Holes in Cs2LiScI6 (P-3m1) was studied in HSE06 + spin-orbit coupling, where its maximum power factor divided by relaxation time at room temperature with a Seebeck coefficient magnitude of at least 100 μV/K equals 11 ×10¹⁰ W/(m K² s).

Within r²SCAN, LuPrO₃ perovskite is found to have a √⟨u_a²⟩ of O at 298 K of 0.086 angstrom, an rms displacement of O along the b axis at 298 K of 0.100 angstrom and a square root of the c-axis mean-square displacement (MSD) of O at 298 K of 0.088 angstrom.